DFT results

crystal & space group & case & method & remark & result \\
\hline
clean (001)-oriented Si$_{0.25}$Ge$_{0.75}$ surface with a 2×1 surface unit cell & - & reaction GeH4(g) → GeH3* + H* (dissociative adsorption) at the two atoms of one dimer (bare Si and bare Si), 2.51 nm² supercell & transition-state theory on RPBE//r²SCAN+rVV10 & r2SCAN+rVV10 missed its lab check on barriers; one random arrangement of the alloy & common logarithm of the barrier-crossing frequency per free site, in s⁻¹, from the gas at 1 Torr and 300 °C -1.2; common logarithm of the barrier-crossing frequency per free site, in s⁻¹, from the gas at 1 Torr and 400 °C -0.6; common logarithm of the barrier-crossing frequency per free site, in s⁻¹, from the gas at 1 Torr and 500 °C -0.1 \\
α-quartz silica & No. 154 & complex of the O vacancy and B substituting for Si ($\mathrm{V_{O}}$–$\mathrm{B_{Si}}$), most favourable atomic arrangement for each defect charge & HSE06 hybrid DFT & the supercell may bias an open shell's anisotropy; its two charges lie on unlike sites or axes; not checked against measurements & ε(+1/0) − E$_{VBM}$ at ΔV/V = -1.5% (hydrostatic) 4.703 eV; ε(+1/0) − E$_{VBM}$ at ΔV/V = +1.5% (hydrostatic) 4.681 eV; ε(+1/0) − E$_{VBM}$ at -2% biaxial (001) strain 4.679 eV; ε(+1/0) − E$_{VBM}$ at +2% biaxial (001) strain 4.662 eV; thermodynamic transition level (+1/0) relative to the valence band maximum, uniaxial stress along [100] giving -1% strain, energetically preferred orientation 4.727 eV; thermodynamic transition level (+1/0) relative to the valence band maximum, uniaxial stress along [100] giving +1% strain, energetically preferred orientation 4.693 eV \\
reaction Mo(acac)3(g) + 6 O3(g) → Mo(s) + 9 CO2(g) + 6 CO(g) + 21/2 H2(g) & - & acac: acetylacetonate & r²SCAN+rVV10//rev-vdW-DF2 & this method missed its lab check, putting depositions too far uphill & ΔE$_{elec}$ of reaction -33.34 eV; reaction free energy at 200 °C with each gas at 1 bar -47.42 eV; reaction free energy at 300 °C with each gas at 1 bar -49.90 eV; reaction free energy at 400 °C with each gas at 1 bar -52.39 eV \\
O-covered Ir(111) (0.25 ML, fcc sites, 2×2) & - & C atom (bonded to 3 H and Al; one of 2 alike) of intact adsorbed AlMe2(OiPr), adsorbed at an areal density of 0.98/nm² & r²SCAN on r²SCAN+rVV10 geometries & at best metastable, as a reacted form is lower & ground-state Bader charge of C -0.69 e; Bader charge on core-ionised C, counting the hole's positive charge -1.36 e; Bader electrons gained by the adsorbate upon core-hole creation (overestimates the charge transfer) 0.27 \\
amorphous GaZnO_x (Ga/Zn = 1/2) & - & Zn atom (neighbours O at 1.86 and 1.98 Å; nearest metal Zn at 2.69 Å; 4.74 Å from the defect) with the most spin in its sphere at an O vacancy holding one H (charge 0; as H on metal; the missing O was bonded to 1 Ga and 2 Zn; nearest metals Ga at 1.8 Å, Zn at 1.9 Å, Zn at 2.1 Å, Zn at 3.0 Å and Ga at 3.4 Å) & LAK on r²SCAN geometries & a learned potential made the glass; this form is never the stable one in HSE06 & s-orbital spin population in the atom's PAW sphere 0.126 electrons; p component of the local spin magnetization in the PAW sphere 0.082 electrons; d-projected spin population within the atomic PAW sphere -0.002 electrons \\
the gas-phase dissociation RuCpCl(CO)2⁻ → RuCp(CO)2 + Cl⁻ & - & - & ωB97M-V//ωB97X-D3(BJ) & not checked against measurements & energy of dissociation at 0 K 0.87 eV \\
clean anatase TiO$_2$(101) surface & - & ordered monolayer of the thiol C12H23F3S (R-SH → RS* + H*, R = 12,12,12-trifluorododecyl, H* on a surface anion), grafting density 3.88 molecules/nm², 3 per simulation cell & rev-vdW-DF2 & this kind of calculation missed its lab check; such changes were mostly too negative; protons moved, so the layer isn't quite the equation's product & vacuum level shift ΔE$_{vac}$ on coating, excluding band bending 0.27 eV \\
In-Ga-Zn oxide (amorphous, 1:1:2 metal atomic ratio) & - & Zn atom (bonded to 4 O at 1.96 to 2.11 Å), pristine structure from quench run 6 & r²SCAN with semicore states & such values missed their lab check; a learned potential made the glass & zinc-67 quadrupolar coupling C_Q 27.6 MHz \\